trigonal Al2NbHf3 (P-3m1, trigonal) | PET-MAD-S 1.6 (machine-learned potential) | compression modulus: 119 GPa
Ti3NbCo2 (P4/mmm) | PBEsol | compression modulus: 176 GPa
trigonal ordered AlP0.25As0.75 (P3m1, trigonal) | PET-OMat-S (machine-learned potential) | compression modulus: 68 GPa
monoclinic La4B2O4N (Cm, monoclinic) | SevenNet-l3i5 (machine-learned potential) | compression modulus: 114 GPa
Mg5CdY8Ag2 (I4/mmm) | PET-MAD-S 1.6 (machine-learned potential) | compression modulus: 47 GPa
orthorhombic IrMn3Ti3Hf (Pmmm, orthorhombic) | r2SCAN (remark: doubtful) | compression modulus: 155 GPa
cubic NaKRbSb (F-43m, cubic) | PET-OMat-S (machine-learned potential) | compression modulus: 15 GPa
hexagonal ZnIr3 (P-6m2, hexagonal) | PBEsol | compression modulus: 304 GPa